crystal; space group; case; functional; remark; result
hydroxylated alpha-Al₂O₃ (0001) carrying 15.3 × 10¹⁴ bridging OH/cm²; -; "band of the bend of OH bonded to two Al (the higher in wavenumber of 2 such; 2 modes per cell) at the reacting site before the step O-SiMe3* + TiCl4 → O-TiCl3* + SiMe3Cl (earlier: SiMe3(NMe2) binds at O-H and loses NMe2 as HNMe2), 1.4 nm² supercell"; PBEsol; "not checked against measurements; rough, from few k-points"; per-cell infrared absorption intensity summed over x and y in the surface plane 160 km/mol
GaMe3 adsorbed on AlN(10-10), with one OH on each top Al and one H on each top N; -; molecular adsorption, coverage 1.08 nm⁻²; r²SCAN+rVV10; the surface is metastable, as it has a lower form; "shortest bond from adsorbate Ga to surface O 2.10 angstrom; largest Ga-C bond length change, adsorbed minus free molecule 0.043 angstrom"
CuAl2; I4/mcm; free-standing 3.11 nm thick (110) film, 29 atomic layers, both faces Al-terminated and cut 1.35 Å above the next Al layer, with 4.9 F atoms/nm² adsorbed in an ordered layer on the top face, 300 K, current along [1-1-1]; r2SCAN; not checked against measurements; "G_ball/W 27.1 G₀/nm; area-specific ballistic conductance G_bal/A 0.675 ×10¹⁵ S/m²; conductance per unit cross section relative to bulk in the ballistic limit 0.706; conductivity relative to bulk at the same constant relaxation time 0.554; fraction of the adsorbate-free film's ballistic conductance along the same lattice direction 0.856"
aqueous [Al(C₂H₄NO₂)(H₂O)₄]²⁺ ion; -; "octahedral, singlet, ligand bound by 1 amine N and 1 carboxyl O; ligand, in any protonation state: glycinate"; ωB97M-V/SMD//B3LYP-D4 with no outer waters; -; "Al–O(carboxyl) Wiberg bond index 0.45; Al–ligand Wiberg bond order (amine N donor) 0.37; smallest Wiberg bond order among the Al–OH2 bonds 0.36; largest Al–water Wiberg bond order 0.37"